We ran ωB97M-V//ωB97X-D3(BJ) on gaseous HNC (name: hydrogen isocyanide) and found that its weight of C-centered 2s orbitals in the vertical-ionization hole orbital is 51 %, its weight of C-centered 2p orbitals in the vertical-ionization hole orbital is 42 % and its RMS radius of the vertically ionized orbital is 1.0 Å.
When gaseous FCO (name: fluoroformyl radical) is calculated with ωB97M-V//ωB97X-D3(BJ), the weight of C-centered 2s orbitals in the vertical-ionization hole orbital is 28 %, the weight of O-centered 2p orbitals in the vertical-ionization hole orbital is 28 %, the weight of C-centered 2p orbitals in the vertical-ionization hole orbital is 24 %, the weight of F-centered 2p orbitals in the vertical-ionization hole orbital is 14 %, the ionized-orbital character not attributable to occupied free-atom shells (vertical ionization) is 5 % and the RMS radius of the vertically ionized orbital is 1.3 Å.